Calculated properties

interstitial H near the interface of orthorhombic Hf0.5Zr0.5O2(100) on amorphous SiO2 (6.2 Å into the orthorhombic Hf0.5Zr0.5O2 from interface 2, bonded to 1 O at charge +1, bonded to 1 Hf + 1 Zr at charge -1) was studied in hybrid DFT (HSE06) (remark: one site in one model; its depth differs with its charge; this method missed its lab check), where its E(+1/-1) − E$_{v}$, orthorhombic Hf$_{0.5}$Zr$_{0.5}$O$_{2}$ equals 3.90 eV, its (+1/-1) defect level below E$_{C}$ of o-Hf$_{0.5}$Zr$_{0.5}$O$_{2}$ equals 1.67 eV, its defect level (+1/-1) above E$_{V}$ of a-SiO$_{2}$ equals 4.26 eV and its E$_{C}$ − E$_{t}$ (+1/-1, a-SiO$_{2}$) equals 3.21 eV.
Within TASK, near-interface H interstitial in the o-Hf$_{0.5}$Zr$_{0.5}$O$_{2}$(100)/a-Al$_{2}$O$_{3}$ stack (0.9 Å into the orthorhombic Hf0.5Zr0.5O2 from interface 2, bonded to 1 O at charge +1, bonded to 1 Al + 1 Hf + 1 Zr at charge -1) (remark: one site in one model; the same calculation in HSE06 missed its lab check) is found to have an E(+1/-1) − E$_{v}$, orthorhombic Hf$_{0.5}$Zr$_{0.5}$O$_{2}$ of 2.97 eV.